Computed values

When Ba1 Ge7 P12 (R-3) is calculated with r²SCAN, the bulk modulus K is 50 GPa. When Ti2TcCo (Fm-3m) is calculated with r²SCAN, the bulk modulus K is 189 GPa.